Simulation summary

Task: estimate the r2SCAN meta-GGA result for K9O9Rh2 in P1.
Answer: largest atomic moment 1.64 μB and magnetisation 0.22 T

Q: What does r2SCAN meta-GGA give for Mg5Mn4Ni3O7 in P4/mmm (remark: the magnetic order is undecided)?
A: The largest atomic moment is 3.93 μB, the magnetisation is 1.17 T, the size of the spin polarisation at Fermi level is 3 % and the lead of parallel spins over the best other order is 0.0 meV per magnetic atom.

Task: estimate the r2SCAN+U result for BeCoO2 in I-42d.
Answer: largest atomic moment 2.44 μB, magnetisation 0.00 T and lead of parallel spins over the best other order -75 meV per magnetic atom

Q: What does r2SCAN meta-GGA give for Sr2MnZn2As2O2 in I4/mmm?
A: The largest atomic moment is 3.92 μB, the magnetisation is 0.00 T, the size of the spin polarisation at Fermi level is 0.0 % and the lead of parallel spins over the best other order is -5 meV per magnetic atom.

Q: What does r2SCAN meta-GGA give for GdYO3 in P3m1?
A: The largest atomic moment is 6.83 μB, the magnetisation is 0.00 T and the lead of parallel spins over the best other order is -3 meV per magnetic atom.

Task: estimate the r2SCAN meta-GGA result for Co6HMn2 in Fm-3m.
Answer: largest atomic moment 3.55 μB, magnetisation 2.15 T, size of the spin polarisation at Fermi level 48 % and lead of parallel spins over the best other order 83 meV per magnetic atom

Task: estimate the r2SCAN meta-GGA result for CaCo2N6Y3 in Cm.
Answer: largest atomic moment 1.58 μB, magnetisation 0.00 T, size of the spin polarisation at Fermi level 0.0 % and lead of parallel spins over the best other order -5 meV per magnetic atom

Q: What does DFT (PBE) give for KMnCrF6 in F-43m?
A: The largest atomic moment is 4.11 μB and the magnetisation is 0.70 T.

Task: estimate the r2SCAN meta-GGA result for ZrCo6Ga6 in Immm.
Answer: largest atomic moment 1.71 μB, magnetisation 0.00 T, size of the spin polarisation at Fermi level 0.0 % and lead of parallel spins over the best other order -10 meV per magnetic atom

Q: What does r2SCAN+U give for F12Fe5Na2 in P-1 (remark: the magnetic order is undecided)?
A: The largest atomic moment is 3.45 μB, the magnetisation is 0.88 T and the lead of parallel spins over the best other order is 0.0 meV per magnetic atom.

Q: What does r2SCAN meta-GGA give for AlCr3S6 in Pna21?
A: The largest atomic moment is 2.79 μB, the magnetisation is 0.58 T and the lead of parallel spins over the best other order is 16 meV per magnetic atom.

Task: estimate the r2SCAN+U result for Cr3Li3O10V4 in C2/m.
Answer: largest atomic moment 2.42 μB, magnetisation 0.19 T and lead of parallel spins over the best other order -210 meV per magnetic atom

Task: estimate the r2SCAN+U result for BaF6Ni2 in P-31m (remark: the magnetic order is undecided).
Answer: largest atomic moment 1.75 μB, magnetisation 0.34 T and lead of parallel spins over the best other order 0.0 meV per magnetic atom

Q: What does r2SCAN meta-GGA give for Ag2CoO2 in P-3m1?
A: The largest atomic moment is 0.12 μB, the magnetisation is 0.03 T, the size of the spin polarisation at Fermi level is 65 % and the lead of parallel spins over the best other order is 4 meV per magnetic atom.

Task: estimate the DFT (PBE) result for CCeSeY in R3m.
Answer: largest atomic moment 0.44 μB, magnetisation 0.08 T, size of the spin polarisation at Fermi level 45 % and lead of parallel spins over the best other order 1 meV per magnetic atom

Task: estimate the r2SCAN+U result for F6MoNb in P4/mmm.
Answer: largest atomic moment 1.72 μB, magnetisation 0.08 T, size of the spin polarisation at Fermi level 100 % and lead of parallel spins over the best other order -67.4 meV per magnetic atom